Calculated properties

| crystal | symmetry | system | method | result |
|---|---|---|---|---|
| Ba2HfTe4 | P21/m | - | r2SCAN+rVV10 | second-order elastic constant C46 -4.3 GPa |
| Ba2Pd4ZnSb3 | P-4m2 | - | r2SCAN | minimum Pd–Sb interatomic distance 2.66 angstrom; minimum Pd–Zn interatomic distance 2.66 angstrom; minimum Ba–Pd interatomic distance 3.54 angstrom |
| tetragonal CaNiZnSi2 | I-4m2 | - | r2SCAN | ħω_p (intraband, unscreened) 4.91 eV; minimum unscreened plasma energy over polarizations 4.80 eV; lowest bulk plasmon energy 15.73 eV; solar absorptance of an opaque sample 48 %; visible light transmittance of a 10 nm film 35 %; hyperbolic spectral bandwidth Δ(ħω) 0.00 eV |
| orthorhombic La5IrIn2 | Pbam | - | r2SCAN | hyperbolic spectral bandwidth Δ(ħω) 0.00 eV; mean imaginary part of the interband dielectric function from 800 to 2500 nm 38 |
| monoclinic Ba5InSe6 | C2/m | - | r2SCAN+rVV10 | separation of the two highest valence bands in the VBM spin channel 1.06 eV |
| tetragonal Hf2Ni2Sn | P4_2/mnm | - | r2SCAN | plasma energy 2.40 eV; vF,rms 2.88 ×10⁵ m/s; bulk resistivity × electron mean free path 27.8 ×10⁻¹⁶ Ω m²; ħω_p,min 2.17 eV; ωp,max 2.81 eV; ρλ product along the best axis 20.1 ×10⁻¹⁶ Ω m² |
| tetragonal Li2RhH4 | I4/mmm | - | r2SCAN | absorptive part of the interband relative permittivity at 0.5 eV 0.00; absorptive part of the interband relative permittivity at 0.75 eV 0.00; absorptive part of the interband relative permittivity at 1 eV 0.00; absorptive part of the interband relative permittivity at 1.25 eV 0.03; absorptive part of the interband relative permittivity at 1.5 eV 1.0; absorptive part of the interband relative permittivity at 2 eV 9.8 |
| orthorhombic ZrRuAl | Cmcm | 99Ru Mössbauer spectroscopy | r2SCAN | isomeric shift of ruthenium referred to Ru metal 0.00 mm/s; Ru quadrupole coupling constant -0.25 mm/s; principal component of the electric field gradient at the ruthenium site -3.17 ×10²¹ V/m²; electric field gradient asymmetry η at the ruthenium nucleus 0.62 |